Simulation summary

CsLiCrO4 [P21/c]
functional: DFT-r2SCAN
mean Cs Bader volume: 36.0 Å^3
mean Li Bader volume: 3.1 Å^3
mean Cr Bader volume: 7.2 Å^3
mean O Bader volume: 18.2 Å^3

hexagonal C2SSbSc4 [#187]
functional: DFT-r2SCAN
mean Sc Bader volume: 10.2 Å^3
mean C Bader volume: 18.4 Å^3
mean Sb Bader volume: 32.4 Å^3
mean S Bader volume: 23.4 Å^3